Simulation summary

At the N12 level, Ru$_3$Ta$_3$GeSi$_2$ [P-62m] shows an electronic DOS in a window of about ±0.4 eV centered on the Fermi energy of 0.647 states/eV per atom.
According to HSE12s, Sc$_8$As$_3$Se$_4$ [C2/m] has an electronic DOS in a window of about ±0.4 eV centered on the Fermi energy of 0.370 states/eV per atom.
At the optB88-vdW level, a neutral H interstitial in InGa2AlSb4 [I-42m] (32-atom cell, from the pure elements) (remark: doubtful: it includes the strain energy of another functional's geometry) shows an E$_{form}$ of 1.4 eV.
At the hybrid DFT (HSE06) level, the BeMgSe$_2$(110) surface [I-42d] (10.0 Å thin film) shows a calculated min. direct gap of 3.873 eV.
According to DFT (r2SCAN), ThCr2Si2-type RbCo2Se2 [I4/mmm] has an enthalpy of formation of -0.6 eV per atom.
According to hybrid DFT (HSE06), the Zn$_2$KCsAs$_2$(11-20) surface [P-3m1] (10.5 Å thin film) has an E$_{vac}$ − E$_{VBM}$ of 3.9 eV.
At the HISS level, the La$_3$Ba(110) surface [P4/mmm] (5.2 Å thin film) (remark: doubtful: it includes the strain energy of another functional's geometry) shows a surface energy per unit area of 0.5 J m-2.
According to DFT (r2SCAN), SnCdAg$_2$Te$_2$SSe [P1] has a photon energy at which the absorption coefficient reaches 10 μm⁻¹ of 1.509 eV, an optical reflectivity at a wavelength of 589 nm of 26.15 %, a refractive index at 589 nm of 2.857, an absorption index k at 589 nm of 0.773, a refractive index at 193 nm of 1.741 and an absorption index k at 193 nm of 1.980.
At the DFT-PBEsol level, the (010) surface of DyWB4 [Pbam] (5.8 Å film) shows an average nearest-neighbor distance of 1.927 Å, a geometric slab thickness excluding atomic radii of 4.218 Å and a minimum interatomic distance of 1.691 Å.
According to DFT (r2SCAN), Al substituting for Sn in Y6CoSn2 [P31m] (1 in 6) has an electronic DOS in a window of about ±0.4 eV centered on the Fermi energy of 1.057 states/eV per atom.
At the AM05 level, a neutral interstitial oxygen atom ($\mathrm{O_{i}}$) in GaNbMg$_{14}$ [P-6m2] (32-atom supercell, elemental reference states) (remark: doubtful: it includes the strain energy of another functional's geometry) shows an E$_{form}$ of -4.2 eV.
At the DFT (r2SCAN) level, the GaIrY(001) surface [Pnma] (3.8 Å thin film) shows a surface energy per unit area of 1.3 J m-2.
At the DFT-PBEsol level, Al$_2$In$_2$PSb$_3$ [Cm] shows a polycrystalline shear wave velocity of 2.373 km s⁻¹ and a θ$_D$ from the mean sound velocity of 255.3 K.
At the DFT-PBEsol level, the BiIn$_4$(001) surface [C2/m] (11.0 Å thin film) shows an electronic DOS in a window of about ±0.2 eV centered on the Fermi energy of 0.564 states/eV per atom.
At the BEEF-vdW level, a (0001)-oriented slab of Bi$_2$Ti$_6$N (≈14-Å-thick layer with the outermost Bi substituted by As, indices in the ordered crystal's lattice basis) (remark: doubtful) shows a workfunction of 4.1 eV.
According to hybrid DFT (HSE06), the AlPdMg$_2$(0001) surface [P6$_3$/mmc] (17.2 Å thin film) has a workfunction of 3.1 eV.